Simulation summary

With PBEsol+DMFT, we obtain for tetragonal FeV<sub>2</sub>Si<sub>2</sub> (P4/mbm) a largest long-lived d-shell local moment in the paramagnetic state of 1.055 μ_B, a max. instantaneous d moment of 1.912 μ_B and a m*/m<sub>band</sub> of 2.562.